Simulation summary

r2SCAN+rVV10 run on HNMe2 adsorbed on amorphous SiO2 with 4.1 OH per nm², adsorbed as the whole molecule, 0.69 per square nanometre (remark: one small patch, and a learned potential made the glass; the surface is metastable, as it has a lower form; at best metastable, as a reacted form is lower in r2SCAN+rVV10) finished: deformation energy of the surface = 0.34 eV, deformation energy of the adsorbate = 0.02 eV, interaction energy of the deformed adsorbate and surface = -1.32 eV, nonlocal dispersion term of the adsorption energy = -0.20 eV